Crystal	Functional	Volume change on adding the dopant [Å^3]	Residual energy following removal of the dopant impurity [eV]	Absolute residual ΔV after dopant removal [Å^3]
Sb-on-Si defect in atomic layer 4 (site 1, next to 4 Si atoms) of the Si/amorphous Pt0.50Si0.50 junction, sample 1	r²SCAN	7.93	0.00061	0.21